Crystal, System, Theory, Remark, Result
reaction Rh(MeCp)(chd)* + H* → Rh(chd)* + MeCpH* on Rh(211), "MeCpH: 1-methylcyclopentadiene, chd: 1,3-cyclohexadiene", rev-vdW-DF2, "the saddle is only one stage's, and another may be higher; a lower path, on which other bonds change too, may exist; DFT didn't follow the whole path", Rh-C distance in the transition state (breaking bond) 2.17 Å; C-H distance in the transition state (forming bond) 1.44 Å; magnitude of the transition state's imaginary frequency (rigid slab) 844 cm-1; net Bader charge on the adsorbate in the transition state -0.02 e; zero-point correction to the forward barrier -0.02 eV
reaction Rh(CH2CHCH2)* → Rh* + CH2CHCH2* on Al/Rh-terminated RhAl(110) precovered with 3.0 I per nm², simulation cell of 1.01 nm² in the surface plane, rev-vdW-DF2, DFT didn't follow the whole path, Rh-C distance in the transition state (breaking bond) 2.59 Å; magnitude of the transition state's imaginary frequency (rigid slab) 148 cm-1; net Bader charge on the adsorbate in the transition state -1.14 e; zero-point correction to the forward barrier -0.08 eV